Computed values

La2ScFeO6 in P-1, neutral O interstitial, 30-atom cell, from the pure elements by HSE06 (remark: not the ground state; doubtful: it includes the strain energy of another functional's geometry) -> ΔE_f 1.60 eV
In3Ga2Al2As7 in P1, neutral missing In atom (site 1 of 3), 28-atom supercell, referenced to the pure elements by r2SCAN+D4 (remark: doubtful) -> ΔE_f 3.83 eV